First-principles data

| formula | system | theory | remark | (0/-1) charge transition level above the a-Si3N4 VBM [eV] | separation between the amorphous Si3N4 conduction-band edge and the 0/-1 trap level, E_C − E_t [eV] | (0/-1) charge transition level above the a-SiO2 VBM [eV] | separation between the amorphous SiO2 conduction-band edge and the 0/-1 trap level, E_C − E_t [eV] |
|---|---|---|---|---|---|---|---|
| an N vacancy near the interface of SiO2 on Si3N4 | 4.6 Å into the amorphous Si3N4 from interface 1, at a site bonded to 3 Si | HSE | one site in one model; this method missed its lab check | 3.05 | 1.40 | 5.46 | 2.01 |